DFT results

Formula & Symmetry & Theory & Result & experiment \\
\hline
Li6Zr2O7 & C2/c & r2SCAN & theoretical density 3.57 g cm⁻³; energy relative to the most stable decomposition products -14 meV per atom; atomization energy per atom 5.49 eV/atom & - \\
trigonal Bi$_2$CaO$_6$ & P$\bar{3}$1m & r2SCAN & theoretical density 6.93 g cm⁻³; atomization energy per atom 4.08 eV/atom & - \\
trigonal ThTi$_2$O$_6$ (thorium titanate) & P$\bar{3}$1m & r2SCAN & theoretical density 6.23 g cm⁻³; energy relative to the most stable decomposition products 13 meV per atom; atomization energy per atom 7.20 eV/atom & ThTi2O6 (β, brannerite, C2/m): density 6 g/cm³ (single crystal, directly measured) \\
rhombohedral GaCo$_5$Mn$_4$ & R$\bar{3}$m & r2SCAN & theoretical density 8.30 g cm⁻³; energy relative to the most stable decomposition products 45 meV per atom; atomization energy per atom 4.10 eV/atom; density of states at the Fermi level 0.70 per eV per atom & - \\